First-principles data

MgCoTi2O6 (magnesium cobalt titanium oxide) in No. 146 by RPBE -> largest spin moment on one atom 2.579 μB
Na2FeVF7 (sodium iron vanadium fluoride) in No. 46 by PBE+U -> largest spin moment on one atom 3.780 μB
BaSrRuO4 (barium strontium ruthenium oxide) in No. 107 by LAK (remark: doubtful) -> largest spin moment on one atom 1.376 μB
BaSrV2O6 in P-6m2, spins alternating (0001) planes by DFT-PBEsol -> largest spin moment on one atom 0.000 μB